Im-3m Nb(110) on R-3m CdCl2(0001); r2SCAN+rVV10; shortest distance across: 2.55 Å; interface dipole: 0.818 eV
SiO₂ (011̄1) (P3₂21) with a CaTe (100) (Fm3̄m) overlayer; r2SCAN+rVV10; shortest distance across: 2.11 Å
Zr₃N₄ (100) (Pnma) with a MoP (0001) (P6̄m2) overlayer; r2SCAN+rVV10; shortest distance across: 2.12 Å; interface dipole: 0.628 eV
Im-3m Ta(110) on I4/mcm CsN3(112); r2SCAN+rVV10; shortest distance across: 2.00 Å; interface dipole: 3.36 eV
As₂O₅ (100) (P2₁2₁2₁) with a TmTl (100) (Pm3̄m) overlayer; r2SCAN+rVV10; shortest distance across: 2.00 Å; interface dipole: -2.63 eV
Na₃P (0001) (P6₃/mmc) with a LaMg₂ (111) (Fd3̄m) overlayer; r2SCAN+rVV10; shortest distance across: 2.86 Å; interface dipole: 1.45 eV
Cu₂ZnSnS₄ (100) (I4̄) with a SrHg (100) (Pm3̄m) overlayer; r2SCAN+rVV10; shortest distance across: 2.85 Å; interface dipole: -1.47 eV
WO₃ (001) (P4/nmm) with a TiGa₃ (112) (I4/mmm) overlayer, coincidence cell 2; r2SCAN+rVV10; shortest distance across: 1.83 Å; interface dipole: -2.29 eV
Ag₂O (110) (Pn3̄m) with a PdAs₂ (110) (Pa3̄) overlayer; r2SCAN+rVV10; shortest distance across: 1.73 Å; interface dipole: 0.332 eV
MoS₂ (0001) (P6₃/mmc) with a Ti₃AlC₂ (0001) (P6₃/mmc) overlayer; r2SCAN+rVV10; shortest distance across: 2.49 Å; interface dipole: -0.191 eV
Cu₂ZnSiTe₄ (110) (I4̄2m) with an Au (110) (Fm3̄m) overlayer, coincidence cell 3; r2SCAN+rVV10; shortest distance across: 2.59 Å; interface dipole: -0.175 eV
Sr₃SiO₅ (110) (P4/ncc) with a ZrIr₃ (111) (Pm3̄m) overlayer; r2SCAN+rVV10; shortest distance across: 1.96 Å; interface dipole: 2.06 eV
Ge (111) (Fd3̄m) with a Pt₂Si₃ (0001) (P6₃/mmc) overlayer; r2SCAN+rVV10; shortest distance across: 2.39 Å; interface dipole: -0.256 eV
Tl₂O (0001) (R3̄m) with an Au (111) (Fm3̄m) overlayer; r2SCAN+rVV10; shortest distance across: 2.82 Å; interface dipole: 1.01 eV
GeTe (100) (Fm3̄m) with an YSb (100) (Fm3̄m) overlayer; r2SCAN+rVV10; shortest distance across: 2.91 Å; interface dipole: -0.282 eV
KNdS₂ (101̄4) (R3̄m) with a Zn (0001) (P6₃/mmc) overlayer; r2SCAN+rVV10; shortest distance across: 2.40 Å; interface dipole: 1.16 eV
Ge₂Sb₂Te₅ (0001) (P3̄m1) with a Ni₃P (110) (I4̄) overlayer; r2SCAN+rVV10; shortest distance across: 2.52 Å; interface dipole: 0.439 eV
Ge (100) (Fd3̄m) with a K₂HgO₂ (001) (I4/mmm) overlayer; r2SCAN+rVV10; shortest distance across: 1.83 Å; interface dipole: -2.48 eV
Fm-3m YH2(111) on F-43m GaN(111)A; r2SCAN+rVV10; shortest distance across: 1.75 Å; interface dipole: -3.15 eV
Fm-3m YN(100) on I-4 Cu2ZnSnS4(001); r2SCAN+rVV10; shortest distance across: 1.98 Å
P63/mmc V2AlC(0001) on Pnma Ca2SiO4(010); r2SCAN+rVV10; shortest distance across: 2.04 Å; interface dipole: 3.58 eV
BaAgP (101̄2) (P6₃/mmc) with a HfGe₂ (001) (Cmcm) overlayer; r2SCAN+rVV10; shortest distance across: 2.40 Å; interface dipole: 1.31 eV
Lu₂SiO₅ (111̄) (C2/c) with a Rh (111) (Fm3̄m) overlayer; r2SCAN+rVV10; shortest distance across: 2.05 Å; interface dipole: 1.72 eV
MoTe₂ (0001) (P6₃/mmc) with a LaRu₂ (111) (Fd3̄m) overlayer; r2SCAN+rVV10; shortest distance across: 2.76 Å; interface dipole: -1.41 eV